DFT results

compound, symmetry, theory, result
tetragonal NbZn2Al, P4/mmm, PET-OMAD-S (machine-learned potential), "C44 92.96 GPa; Poisson's ratio νH in the Hill approximation 0.229; speed of sound (longitudinal, polycrystalline) 5.759 km s⁻¹; polycrystalline shear wave velocity 3.413 km s⁻¹; elastic-constant Debye temperature TD 458.4 K"
trigonal Mg2Al2Se3Te2, P-3m1, PET-OMAD-S+D3(BJ) (machine-learned potential), C44 15.85 GPa; Poisson's ratio νH in the Hill approximation 0.277
AgVGe, P4/nmm, SevenNet-l3i5 (machine-learned potential), C44 16.18 GPa; Poisson's ratio νH in the Hill approximation 0.417
rhombohedral Cs2K2BeAs2, R-3m, PET-MAD-S 1.6 (machine-learned potential), C44 2.58 GPa; Poisson's ratio νH in the Hill approximation 0.349
SrAg2Au2, I4/mmm, PET-MAD-S 1.6 (machine-learned potential), "C44 25.43 GPa; Poisson's ratio νH in the Hill approximation 0.357; speed of sound (longitudinal, polycrystalline) 3.022 km s⁻¹; polycrystalline shear wave velocity 1.423 km s⁻¹; elastic-constant Debye temperature TD 168.6 K"
tetragonal Ba2Sr2As2O, I4/mmm, SevenNet-0 (machine-learned potential), "C44 16.47 GPa; Poisson's ratio νH in the Hill approximation 0.285; speed of sound (longitudinal, polycrystalline) 3.752 km s⁻¹; polycrystalline shear wave velocity 2.056 km s⁻¹; elastic-constant Debye temperature TD 219.3 K"
PbSi4C5, I-4, PET-OMAD-S (machine-learned potential), "C44 184.2 GPa; Poisson's ratio νH in the Hill approximation 0.202; speed of sound (longitudinal, polycrystalline) 8.274 km s⁻¹; polycrystalline shear wave velocity 5.056 km s⁻¹; elastic-constant Debye temperature TD 735.4 K"
rhombohedral MgHfAs2, R-3m, SevenNet-l3i5 (machine-learned potential), "C44 28.58 GPa; Poisson's ratio νH in the Hill approximation 0.312; speed of sound (longitudinal, polycrystalline) 4.141 km s⁻¹; polycrystalline shear wave velocity 2.165 km s⁻¹; elastic-constant Debye temperature TD 263.1 K"
trigonal BaAl2C2, P-3m1, PET-MAD-S 1.6 (machine-learned potential), "C44 78.64 GPa; Poisson's ratio νH in the Hill approximation 0.173; speed of sound (longitudinal, polycrystalline) 6.929 km s⁻¹; polycrystalline shear wave velocity 4.355 km s⁻¹; elastic-constant Debye temperature TD 574.8 K"
BaNiBr6, R-3m, PET-MAD-S 1.6 (machine-learned potential), "C44 17.13 GPa; Poisson's ratio νH in the Hill approximation 0.305; speed of sound (longitudinal, polycrystalline) 2.717 km s⁻¹; polycrystalline shear wave velocity 1.440 km s⁻¹; elastic-constant Debye temperature TD 156.2 K"
BaAl2H2, P-3m1, PET-OMAD-S (machine-learned potential), "C44 40.19 GPa; Poisson's ratio νH in the Hill approximation 0.173; speed of sound (longitudinal, polycrystalline) 4.782 km s⁻¹; polycrystalline shear wave velocity 3.008 km s⁻¹; elastic-constant Debye temperature TD 378.4 K"
tetragonal ErSeF, P4/nmm, SevenNet-0 (machine-learned potential), "C44 34.14 GPa; Poisson's ratio νH in the Hill approximation 0.317; speed of sound (longitudinal, polycrystalline) 4.015 km s⁻¹; polycrystalline shear wave velocity 2.079 km s⁻¹; elastic-constant Debye temperature TD 266.8 K"